DFT results

We ran G0W0@r2SCAN on C4NbZr3 (R-3m) and found that its inelastic lifetime τ of 2 eV electrons in the G0W0 approximation is 10.0 fs, its electron λ_inel (2 eV, G₀W₀) is 5.2 nm, its electron λ_inel (5 eV, G₀W₀) is 1.26 nm, its τh at 2 eV (G₀W₀) is 15.2 fs and its hot-hole inelastic mean free path λh at 2 eV from one-shot GW is 7.4 nm.